reaction Al(acac)Cl2* → AlCl2* + acac* on Al/Cu-terminated θ-CuAl2(101), acac: acetylacetonate
functional: harmonic transition-state theory on optB88-vdW//rev-vdW-DF2
remark: the same calculation in rev-vdW-DF2 missed its lab check on barriers; DFT didn't follow the whole path
base-10 logarithm of the forward reaction rate constant in s⁻¹ at 200 °C: 10.3
base-10 logarithm of the forward reaction rate constant in s⁻¹ at 300 °C: 11.1
base-10 logarithm of the forward reaction rate constant in s⁻¹ at 400 °C: 11.7
log10 k$_b$ (s⁻¹ per site, unit coverages) at 300 °C: 12.5
log10 of the probability of reaction per surface impingement from the gas at 300 °C: 0.0

β-silicon nitride, complex formed by substitutional C on the N site and a Si-on-N antisite, charge -1, spin 1/2, on the N site with 3 Si at a mean 1.73 Å and the N site with 3 Si at a mean 1.73 Å, about C1 symmetry, nucleus: Si with 3 N at 1.73 to 1.74 Å and 1 Si at 2.19 Å, 3.55 Å from the atom with the most spin
functional: DD-PBE0 on HSE06 geometries
remark: this charge is never the stable one; the isotropic part lacks core polarization
isotropic part of the ²⁹Si hyperfine tensor: -67.5 MHz
silicon-29 dipolar hyperfine coupling constant (A∥ − A$_{iso}$)/2: -3.12 MHz

intermediate in the aqueous oxidation of the Si-H bond of Si(SiH3)(OH)2-H (a cluster model of silicon) by peracetic acid with HF, 3 further explicit waters, etchant at 1 mol/L, its parts already together, multistep oxidation; at this point: adduct
functional: B3LYP-D4/C-PCM
internuclear distance of the scissile Si–H bond to the leaving group: 1.478 Å

wurtzite cadmium sulphide, substitutional Re on the Cd site, μ_Re = 0 eV and μ_Cd = 0 eV, referenced to the elements
functional: r2SCAN+rVV10 with HSE06 band edges
remark: not checked against measurements
defect formation energy of the +2 charge state for E$_F$ at the valence band edge: 1.38 eV
defect formation energy of the +1 charge state for E$_F$ at the valence band edge: 2.36 eV
defect formation energy of the 0 charge state for E$_F$ at the valence band edge: 4.42 eV
formation energy ΔE$_f$ with the Fermi level at the center of the bandgap: 3.47 eV

wurtzite-type GaN with beryllium substituted on 16.7% and hafnium on 16.7% of the cation sites, fully relaxed, single Ga$_{32}$Be$_8$Hf$_8$N$_{48}$ SQS
functional: r2SCAN+rVV10
remark: not checked against measurements
square of the thickness-mode electromechanical coupling factor k$_t$: 9.0 %

Re_4 cluster on the clean m-HfO$_2$(-111) surface, energetically preferred flat adsorption geometry
functional: r2SCAN+rVV10
smallest Re-Re separation within the cluster: 2.29 Å
shortest adsorbate–O(surface) distance: 1.96 Å
net Bader charge of the cluster: 0.44 e
net spin magnetization of the cluster by Hirshfeld partitioning: 0.0 Bohr magnetons
E$_{adh}$, frozen free-cluster reference (positive = bound): 7.69 eV

wurtzite gallium(III) nitride, complex formed by substitutional In on the Ga site and F in an interstitial position, q = -1
functional: DFT (r2SCAN)
remark: such values missed their lab check, which had only other elements
initial-state Ga 2p core-level binding-energy shift relative to the perfect crystal, averaged over 2 atoms 2.3 Å from the defect center: -0.59 eV
initial-state Ga 2p core-level binding-energy shift relative to the perfect crystal, averaged over 2 atoms 2.6 Å from the defect center: -0.38 eV
initial-state Ga 2p core-level binding energy shift relative to the pristine crystal for an atom 3.2 Å from the defect center: -0.54 eV
initial-state Ga 2p core-level binding energy shift relative to the pristine crystal for an atom 3.9 Å from the defect center: -0.29 eV

Si–Si bond cleavage in the SiGe cluster model SiF$_3$-Si(SiH$_3$)(GeH$_3$)$_2$ by F⁻ in aqueous solution, 1 M etchant, 3 more waters treated explicitly, associative channel
functional: LC-ωPBE-D3(BJ)/SMD//B3LYP-D4
remark: this method missed its lab check; the change with temperature is unreliable
log10 of the Eyring rate constant per bond (s⁻¹) at 80 °C and 1 M etchant: 2.4

adsorbate-free Re(0001), N atom (in C2H6N; bonded to 2 C, and to 2 Re of the surface) of the adsorbed product of the step SiMe3(NMe2) → SiMe3* + NMe2*, adsorbate coverage of 0.95 per nm²
functional: r2SCAN ΔSCF on r2SCAN+rVV10 geometries
remark: not checked against measurements; the product may have lower forms
core-level N 1s binding-energy shift (relative to N bonded to 2 C and Si in gaseous SiMe3(NMe2), after adding the adsorbate-free surface's work function): -0.23 eV
initial-state N 1s CLS (ref.: N bonded to 2 C and Si in gas-phase DMATMS, work function Φ of the adsorbate-free surface added): 2.81 eV
relaxation contribution to the N 1s XPS chemical shift (referenced to N with 2 C and one Si as bonded neighbors in TMSDMA vapor, work function of the surface before adsorption added): -3.04 eV

amorphous indium gallium oxide with an atomic In:Ga ratio of 3:1, O atom (bonded to 3 In and 1 Ga; 3.84 Å from the defect) at interstitial H (charge -1; as H on metal; nearest metals Ga at 1.7 Å, In at 2.3 Å, Ga at 2.9 Å, Ga at 3.2 Å and In at 3.3 Å)
functional: HSE06 on r2SCAN geometries
remark: such values missed their lab check; a learned potential made the glass; usually not the lowest form at this charge
¹⁷O QCC (C_Q): -1.62 MHz

amorphous InGaZnO$_4$ surface at a coverage of 6.9 OH per nm², N atom (in a molecule with no bond to the surface; bonded to 2 C and Si; accepting an H bond from O) of intact adsorbed SiH3(NiPr2), adsorbate coverage of 0.86 per nm²
functional: PBEsol ΔSCF on r2SCAN+rVV10 geometries
remark: not checked against measurements; one small patch, and a learned potential made the glass; the surface is metastable, as it has a lower form
ΔE$_B$(N 1s) relative to gaseous SiH$_3$(NiPr$_2$) (reference N bound to 2 C and Si): -0.36 eV

beta-silicon carbide, substitutional Co on the Si site, 3C polytype, charge -2, spin 3/2, about Td symmetry, nucleus: Co with 4 C at 2.02 Å, part of the defect and with the most spin
functional: r2SCAN on HSE06 geometries
atomic spin population (Voronoi partitioning): 2.150 electrons

bixbyite In2O3 [Ia-3], interstitial H next to interstitial O, net spin 1 μB at charge +2 and 0 μB at charge +1, in a metastable form at charge +2
functional: HISS
remark: the pair isn't bound at some charges; such barriers missed their lab check, and real ones can be far lower
classical electron capture barrier at charge +2 from the configuration coordinate diagram: 0.27 eV

one Cl atom on free-standing graphene with a 21.8° tilt boundary of pentagons and heptagons
functional: transition-state theory on r2SCAN+rVV10
remark: not checked against measurements; bonds of the sheet break open; a lower site may be missing; the atom probably desorbs more easily than it passes; rough, by a factor of ten or more; no tunnelling
common logarithm of the rate per second of passage over the barrier through the sheet, from where it lands, at 25 °C: -134.4
log10(A / s⁻¹) for passage through the sheet from the landing site at 25 °C: 11.0
common logarithm of the rate per second of passage over the barrier through the sheet, from where it lands, at 400 °C: -53.2
log10(A / s⁻¹) for passage through the sheet from the landing site at 400 °C: 11.2

perovskite BaTiO$_3$ with 3 Ba replaced by Nd and 3 Ti by Al in a supercell of 8 formula units, one special quasirandom structure, stress-free, space group P1
functional: DFT-PBEsol
remark: not checked against measurements; 4f levels left out
computed band-gap energy: 1.9 eV

diffusion of Al through the fcc Rh lattice
functional: DFT (r2SCAN)
remark: this method missed its lab check
energy of substitutional Al relative to the lowest-energy Al configuration there: 0.00 eV
energy difference between the substitutional Al–vacancy pair on Rh sites and the most stable state of Al there: 1.77 eV